compound & symmetry & theory & result \\
\hline
ZrFe4Ni & F-43m & DFT (r2SCAN) & principal EFG component Vzz at the Zr site 0.00 ×10²¹ V/m²; principal EFG component Vzz at the Fe site -6.26 ×10²¹ V/m²; Fe-site field-gradient asymmetry parameter 0.00; principal EFG component Vzz at the Ni site 0.00 ×10²¹ V/m² \\
CuAlGeS₄ & I4̄, #82 & DFT (r2SCAN) & principal EFG component Vzz at the S site 13.3 ×10²¹ V/m²; S-site field-gradient asymmetry parameter 0.70; magnitude of e²qQ/h at the S site 22.4 MHz; maximum sulfur nuclear quadrupole resonance (NQR) frequency 12.1 MHz \\
Mg₄Ir₂SnSi & P6̄m2, #187 & DFT (r2SCAN) & ε2^inter(3 eV) 6.7; ε2^inter(5 eV) 9.1 \\
ScFe10Si2 & Immm & DFT (r2SCAN) & volume per atom 12.5 Å^3/atom \\
La₅Mg₃ & Cmmm, #65 & DFT (r2SCAN) & nearest-neighbour La–Mg distance 3.38 angstrom; nearest-neighbour La–La distance 3.50 angstrom \\
SrMg3Au2 & P6/mmm & DFT (r2SCAN) & bare intraband plasma frequency ħω_p 4.84 eV; smallest principal Drude plasma energy ħω_p 3.97 eV; ħω of the lowest plasmon 9.30 eV; plasmonic FOM (−Re ε/Im ε) at 633 nm 1.7; total solar absorptance of an opaque surface 20 %; daylight transmittance of a 10 nm film 39 % \\
C4H4CdN10 & Pbcn & r2SCAN+rVV10 shifted to the HSE06 gap & na(589 nm) 6.03; refractive index along the b axis at 589 nm 3.68; refractive index n in the crystallographic c direction at λ = 589 nm 6.56 \\
AgBSe₂ & I4̄2d, #122 & DFT (r2SCAN) & principal EFG component Vzz at the Se site -26.6 ×10²¹ V/m²; Se-site field-gradient asymmetry parameter 0.84 \\